First-principles data

formula  space group  case  functional  IP [eV]
Cs2PoCl2Br4  I4/mmm  (101) surface, 18.8 Å film  r²SCAN  6.58